compound, space group, system, method, remark, result
In2PSb, P-1, -, r2SCAN meta-GGA, -, DOS near E_F (about ±0.4 eV) 0.285 states/eV per atom
ScIrAu2, "P4/mmm, tetragonal", "neutral Au antisite on the Ir site, supercell size: 32 atoms", r2SCAN meta-GGA, -, DOS near E_F (about ±0.4 eV) 0.282 states/eV per atom
Y6SbP2S3, "P-1, triclinic", "C incorporated on the S sublattice (site 2 of 2), 1 of 9 replaced", HSE12s, -, DOS near E_F (about ±0.4 eV) 0.244 states/eV per atom
Ti5Mo2C7, R-3m, "V substituting for Ti (site 1 of 3), 6.67% V", r²SCAN+SOC, -, DOS near E_F (about ±0.4 eV) 0.265 states/eV per atom
Pd2Au3In, Fddd, -, GAM, -, DOS near E_F (about ±0.4 eV) 0.324 states/eV per atom
FeCo2PtN, P4/mmm, "neutral H interstitial, 30-atom cell", WC, -, DOS near E_F (about ±0.4 eV) 0.888 states/eV per atom; DOS spin polarization near E_F -61.83 %; total spin magnetic moment of the cell 36.08 Bohr magnetons; highest spin magnetic moment among all atomic sites 2.702 Bohr magnetons
Sn2Si6C7Ge, Cm, "neutral Si vacancy (site 6 of 6), 32-atom cell", HSE06 hybrid DFT, "doubtful: the cell, or its vacuum, may be too small for this result", DOS near E_F (about ±0.4 eV) 0.093 states/eV per atom
Ni2In2Bi, "P3m1, trigonal", "Pb incorporated on the Bi sublattice, 1 of 6 replaced", HSE06 hybrid DFT, -, DOS near E_F (about ±0.4 eV) 0.360 states/eV per atom
Ca4La2As3O2, "I4/mmm, tetragonal", -, r2SCAN meta-GGA, doubtful, DOS near E_F (about ±0.4 eV) 0.235 states/eV per atom
Ti3Se5, "P-1, triclinic", "neutral Se monovacancy (site 4 of 5), supercell size: 32 atoms", r2SCAN meta-GGA, -, DOS near E_F (about ±0.4 eV) 0.710 states/eV per atom
Y4In2O, P21/m, "C substituting for O, 1 in 4", r2SCAN meta-GGA, -, DOS near E_F (about ±0.4 eV) 0.611 states/eV per atom
Ta2Al, I41/amd, -, HSE12, -, DOS near E_F (about ±0.4 eV) 0.313 states/eV per atom
MnFe7Pd6Ni2, "C2, monoclinic", -, HSE06 hybrid DFT, -, DOS near E_F (about ±0.4 eV) 0.336 states/eV per atom; DOS spin polarization near E_F -36.86 %; highest spin magnetic moment among all atomic sites 4.078 Bohr magnetons
Co2AlSiGe2, "P-4m2, tetragonal", -, DFT (PBEsol), -, DOS near E_F (about ±0.4 eV) 0.585 states/eV per atom; formation energy referenced to the P4/nmm phases of CoSiGe and CoAlGe -5.956 meV/atom
Hf4TaSe10, "P-3m1, trigonal", "Cl incorporated on the Se sublattice (site 1 of 5), 1 of 40 replaced", optB88-vdW, -, DOS near E_F (about ±0.4 eV) 0.259 states/eV per atom
Hf10PtSb5, "C2, monoclinic", -, DFT (PBEsol), -, DOS near E_F (about ±0.4 eV) 0.650 states/eV per atom